DFT results

The reaction thiophene → C4H3S* + H* (by C-H scission) on pristine Ru(0001) (1.01 nm² cell) was studied in rev-vdW-DF2//r2SCAN+rVV10 (remark: not checked against measurements), where its reaction energy from the separated reactants to the adsorbed products equals -2.39 eV.
the reaction POF3* → PF2O* + F* on Mo(110) was studied in rev-vdW-DF2 (remark: not checked against measurements), where its Δ_rE for separately adsorbed species equals -1.47 eV.